Calculated properties

r2SCAN with HSE06 band edges gives Si on Sb's site in Al8SbAs7 (space group F-43m) (an ordered alloy) (remark: this method missed its lab check) a highest stable charge q of 0.00 e and a lowest thermodynamically stable charge state of -1 e.

HSE06 predicts that the point defect Be_Ti in tetragonal PbTiO₃ (remark: a further charge may be stable) has a highest stable charge q of 0.00 e and a lowest thermodynamically stable charge state of -2 e.

r2SCAN with HSE06 band edges predicts that the point defect P_O in rhombohedral YOF (space group R3̄m) (remark: a further charge may be stable; this method missed its lab check) has a highest stable charge q of 7 e.

HSE06 gives Au on Al's site in Al7BN8 (space group Cm) (an ordered alloy, on the 4b site with 4 N neighbours at a mean 1.90 Å) (remark: a charge may not be stable) a highest stable charge q of 2 e.

HSE06 predicts that the point defect F_Te in Bi₃SbTe₆ (space group R3̄m) (ordered alloy, Wyckoff position 3a, coordinated by 6 Bi at an average distance of 3.26 Å) (remark: a charge may not be stable; a further charge may be stable; this method missed its lab check) has a highest stable charge q of 1 e and a lowest thermodynamically stable charge state of -1 e.

r2SCAN+rVV10 with HSE06 band edges predicts that La on Mg's site in MgZnSe2 (space group P-4m2) (an ordered alloy) (remark: this method missed its lab check) has a highest stable charge q of 1 e and a lowest thermodynamically stable charge state of 0.00 e.

HSE06 gives the point defect Ti_Cd in ordered Mg₀.₇₅Cd₀.₂₅Te (space group P4̄3m) (chemically ordered alloy) (remark: a charge may not be stable; this method missed its lab check) a highest stable charge q of 2 e.

DD-RSH-CAM gives Li on Pb's site in galena (PbS) (space group Fm-3m) (remark: this method missed its lab check) a highest stable charge q of 0.00 e and a lowest thermodynamically stable charge state of -1 e.